tetragonal HfSiO₄ (hafnium silicate) (space group I4₁/amd), P–N complex (P(Si)–N(O)), charge -2, atom: P with 1 N at 1.56 Å, 2 O at 1.63 Å and 1 Si at 2.29 Å, part of the defect
functional: HSE06 ΔSCF on r2SCAN geometries
remark: such values missed their lab check, which had only other elements
ΔEB(P 2p) relative to P_Si (q = +1): -4.22 eV

zircon-type ZrSiO₄, vacancy–P complex (Vac(Zr)–P(Si)), charge -3, atom: P with 4 O at 1.50 to 1.58 Å, part of the defect
functional: PBEsol ΔSCF on r2SCAN geometries
remark: such values missed their lab check, which had only other elements
ΔEB(P 2p) relative to P_Si (q = +1): -1.56 eV

zinc-blende indium phosphide (space group F4̄3m), S–Cd complex (S(P)–Cd(In)), charge 0, atom: P with 1 Cd at 2.52 Å and 3 In at 2.53 to 2.54 Å, 2.5 Å from the defect
functional: HSE06 ΔSCF on r2SCAN geometries
remark: such values missed their lab check, which had only other elements; one k-point can split like atoms by about 0.3 eV
P 2p core-level shift (CLS) referenced to the ideal bulk crystal: -0.26 eV